Calculated properties

Calculations on the gas-phase dissociation ZnCl2(NMe3)⁺ (in loosely held pieces) → ZnCl(NMe3)⁺ + Cl with ωB97M-V//ωB97X-D3(BJ) (remark: not checked against measurements) yield a dissociation energy (T = 0 K) of 1.95 eV.
Calculations on one Bi atom on a perfect, vacancy-free 1H-MoS₂ ML sheet (freestanding) with rev-vdW-DF2 on r2SCAN+rVV10 geometries (remark: the same calculation in r2SCAN+rVV10 missed its lab check) yield an E_b at the lowest-energy site, relative to the free atom (positive = bound) of 0.40 eV and a relative energy of the permeation transition state (reference: isolated atom) of 6.78 eV.
With r2SCAN-D4//ωB97X-D3(BJ), we obtain for the gas-phase dissociative ionization e⁻ + TiMeF → TiF⁺ + CH3 + 2 e⁻ (remark: not checked against measurements) a thermodynamic threshold (T = 0 K) of 9.74 eV.
Calculations on the reaction C2H6* → 2 CH3* on Si-terminated HfSi(210) (axes b < c < a) with harmonic transition-state theory on rev-vdW-DF2 (remark: this method missed its lab check on barriers) yield a log10(k_f/s⁻¹) at 200 °C of -13.8, a log10(k_f/s⁻¹) at 300 °C of -9.3, a log10(k_f/s⁻¹) at 400 °C of -6.1, a log10 k_b (s⁻¹ per site, unit coverages) at 300 °C of -2.8 and a base-10 logarithm of the reactive sticking coefficient at 300 °C of -20.8.
Calculations on wurtzite GaN with Nd on 25% of the cation sites (stress-free, one quasi-random Ga36Nd12N48 cell, single domain) with DFT (LDA) (remark: the same calculation in r2SCAN+rVV10 missed its lab check) yield a piezoelectric tensor component d33 of 9.4 pm/V, a piezoelectric tensor component d31 of -4.9 pm/V, a piezoelectric tensor component d15 of -7.6 pm/V and a clamped-film piezoelectric coefficient d33,f along c of 5.06 pm/V.
Calculations on the gas-phase reaction SiH2Br2 → SiHBr2 + H with a collision-limit estimate on PBE0-D3(BJ) (remark: not checked against measurements) yield a log₁₀ of the upper-bound high-pressure-limit rate coefficient in s⁻¹ at 200 °C of -21.9, a log₁₀ of the upper-bound high-pressure-limit rate coefficient in s⁻¹ at 300 °C of -15.1 and a log₁₀ of the upper-bound high-pressure-limit rate coefficient in s⁻¹ at 400 °C of -10.3.
With ωB97X-D3(BJ), we obtain for gaseous SiH3(NHtBu)⁺ (doublet, cation of: (tert-butylamino)silane) a Hirshfeld partial charge on silicon of 0.47 e, a Hirshfeld atomic charge of each terminal H bound to the Si centre of -0.03 e, a Hirshfeld charge on the tert-butylamido ligand of 0.61 e, a Hirshfeld atomic spin population of silicon of 0.04, a Hirshfeld atomic spin population of each lone hydrogen atom on the central silicon of 0 and a Hirshfeld spin population on the tert-butylamido ligand of 0.91.
With ωB97X-D3(BJ), we obtain for the product complex in the Al(C₂H₅)₂(SiH₃) + SiH₃CH₂CH₃ silylation channel of the gas-phase Al(C₂H₅)₃ + Si₂H₆ reaction (spin-zero state) a relative entropy at 298 K and 1 bar (vs. separated reactants) of -155.7 J/(mol K), an aluminum–silicon interatomic distance for the additional bond joining the reactants of 3.10 Å, a bond order (Mayer) of the additional Al···Si bonding interaction between the reactants of 0.16, an aluminum–hydrogen interatomic distance for the additional bond joining the reactants of 1.96 Å, a bond order (Mayer) of the additional Al···H bonding interaction between the reactants of 0.20 and a Hirshfeld group charge Q of the atoms originating from the first reactant of -0.01 e.
With r2SCAN+rVV10, we obtain for the reaction MoCl5 → MoCl5* (between the inhibitors) at a full inhibitor layer of ethanol (bound by EtOH → C2H5O* + ½ H2; 5.7 per nm²) on clean ruthenium (0001) surface (A = 1.57 nm² per cell) (remark: not checked against measurements; the inhibitors move aside, over an unknown barrier; the top may be a constrained point on the way into the layer) an energy of the transition state with respect to the separated reactants of -1.53 eV.
With HSE06 (relaxed in HSE06), we obtain for interstitial hydrogen in amorphous InGaZnO₄ quenched at 3 K/ps (E_F − E_CBM = 0, Δμ = 0 with respect to ½H₂) (remark: a learned potential made the glass; not checked against measurements; some of its traps are shallow in r2SCAN, and may ionise in a larger cell) a root-mean-square deviation of the formation energy from its site average, charge -1 of 0.32 eV.
With LAK on r2SCAN geometries, we obtain for an In atom (bonded to 6 O; 2.71 Å from the defect) at interstitial H (charge -1; as a hydroxyl; nearest metals Zn at 2.3 Å, Ga at 2.5 Å, In at 2.7 Å, In at 2.7 Å and In at 2.7 Å) in amorphous In-Ga-Zn oxide (In:Ga:Zn = 3:2:1) (remark: such values missed their lab check, which had only other elements; a learned potential made the glass; it may ionize in a larger cell; metals trap two of the electrons, and in HSE06 such forms are almost never as stable as charge +1; includes a lasting rearrangement of the glass) a ¹¹⁵In NQCC (C_Q) of 120 MHz.
With DFT (LDA), we obtain for Hf₀.₅Zr₀.₅O₂:(Y,Ta) in the polar Pca2₁ phase, on 3.12% and 3.12% of cation sites respectively (zero stress, one Hf₁₅Zr₁₅YTaO₆₄ SQS supercell, best unconstrained minimum-energy path found for switching 32 f.u.) (remark: not checked against measurements) a switching barrier E_b of 43.6 meV per formula unit.